Simulation summary

a-InGaZnO₄ at a low density of 4.75 g/cm³, O atom (bonded to 1 In and 2 Zn; 3.52 Å from the defect) at an O vacancy (charge +2; the missing O was bonded to 1 In, 1 Ga and 1 Zn; nearest metals In at 2.4 Å, Zn at 2.5 Å, Ga at 3.0 Å, Ga at 3.4 Å and Zn at 3.8 Å)
functional: r²SCAN
remark: such values missed their lab check; a learned potential made the glass; includes a lasting rearrangement of the glass
¹⁷O quadrupolar coupling constant C_Q: 5.29 MHz
ηQ: 0.47

a-SiO₂ with a surface OH coverage of 4.1 per nm², reaction [C2H2N3]* + HfCp(NMe2)3 → NMe2* + [C2H2N3]Hf(C5H5)(NMe2)2 (HfCp(NMe2)3 = (cyclopentadienyl)tris(dimethylamido)hafnium) at a full inhibitor layer of 1,2,4-triazole (bound by triazole + OH* → C2H2N3* + H2O; 3.4 per nm²), 1.45 nm² cell, gas at 10 Pa
functional: transition-state theory on HSE06-D3(BJ)//r²SCAN+rVV10
remark: not checked against measurements; a higher saddle may lie on the way; an unconfirmed saddle; one patch of a glass that a learned potential made; the by-product is still bonded; the separated products may be too high; the slab has a lower form; with estimated vibrations
common logarithm of the net per-site reaction rate in s⁻¹ at 150 °C, competition from other reactions ignored: 0.3
common logarithm of the net per-site reaction rate in s⁻¹ at 250 °C, competition from other reactions ignored: -0.6
common logarithm of the net per-site reaction rate in s⁻¹ at 350 °C, competition from other reactions ignored: -1.1